[rev-vdW-DF2] NH3* → NH2* + H* on Mo(110) precovered with 7.1 F/nm², 1.12 nm² surface supercell (remark: this method missed its lab check on clean surfaces' barriers; the barrier may be too high, as the path starts above the reactants' lowest state; the layer rearranges into a higher form than its reference, and a lower one may exist; any barrier to entering the layer is left out): apparent activation energy relative to the gas-phase reactant = -0.10 eV
[RPBE//rev-vdW-DF2] the reaction Ru(CH2CHCHCH2)(PhEt)* → Ru(cyclo[C(CHCH3)CHCHCHCHCH])(CH2CHCHCH2)* + H* on Ru(0001) precovered with 7.5 NH per nm², 1.59 nm² cell, PhEt: ethylbenzene: apparent activation energy relative to the gas-phase reactant = 3.08 eV, ΔΔE_TS (covered − clean, each vs. gas phase) = 2.93 eV